MoF2 adsorbed on Mo(110) / rev-vdW-DF2 / shortest adsorbate-surface Mo-Mo bond length: 2.46 Å / minimum adsorbate–surface F–Mo distance: 2.21 Å / r(Mo–F) within the adsorbate: 2.00 Å
Mo(NH3)(CO)6 adsorbate on the mixed molybdenum/nitrogen termination of beta-Mo2N(001) / rev-vdW-DF2 / shortest adsorbate-surface Mo-Mo bond length: 2.98 Å / minimum adsorbate–surface C–N distance: 1.45 Å / minimum adsorbate–surface C–Mo distance: 2.10 Å / minimum adsorbate–surface O–Mo distance: 2.12 Å / longest intra-adsorbate Mo-C bond length: 2.41 Å / longest intra-adsorbate C-O bond length: 1.37 Å